DFT results

Q: What does DFT (PBEsol) give for Li2MgCl4 (Cmmm)?
A: The Hill-averaged shear modulus G_H is 16.62 GPa, the Hill-averaged Young's modulus is 41.03 GPa, the max. Γ phonon freq. (computed cell) is 383.4 cm-1, the ν_H is 0.235, the speed of sound (longitudinal, polycrystalline) is 4.627 km s⁻¹ and the transverse wave speed c_T in a polycrystalline solid is 2.725 km s⁻¹.

Q: What does DFT (PBEsol) give for Ti2AlN (P6_3/mmc, No. 194) (+2% uniaxial strain along [1-100], other dimensions held) (remark: without LO-TO splitting)?
A: The top zone-centre optical mode is 612 cm-1.